{"formula": "oxygen vacancy with added sulfur near the interface between HfO2 and (001) silicon", "case": "0.3 Å into amorphous HfO2 from interface 1, the upper Si(001) face against HfO2", "xc": "HISS", "remark": "one site in one model; not checked against measurements", "binding energy (positive if bound) relative to a free S atom (charge +1 before and after) [eV]": 5.31}
{"formula": "V_O with added S near the a-La2O3/a-SiO2 interface", "case": "1.8 Å from interface 1 on the amorphous La2O3 side", "xc": "r2SCAN", "remark": "one site in one model; a nearby site is lower; a lower state of another sort isn't counted; the defect moves or rebonds away from this site; includes a wider rearrangement of the stack; its depth differs with its charge; not checked against measurements", "binding energy (positive if bound) relative to a free S atom (charge +1 before and after) [eV]": 5.45}